compound	space group	functional	result
C$_8$H$_{10}$N$_2$O$_3$	Cc	r2SCAN+rVV10	⟨q$_{Bader}$⟩(C) 0.51 e; ⟨q$_{Bader}$⟩(H) 0.12 e; ⟨q$_{Bader}$⟩(O) -1.19 e; ⟨q$_{Bader}$⟩(N) -0.83 e
La$_2$ScNiIr$_2$Sn$_3$	Amm2	r2SCAN	CIE L* 77; color coordinate a* 1; CIE 1976 b* coordinate 1; chroma C* 1
ZrNbSi	P4/nmm	r2SCAN	ε$_1$ at 633 nm 3.1; ε″(633 nm) 20
PbGe(PO$_4$)$_2$	C2/c	r2SCAN	average Bader volume of Pb 22.1 Å^3; average Bader volume of Ge 5.7 Å^3; average Bader volume of P 2.8 Å^3; average Bader volume of O 14.6 Å^3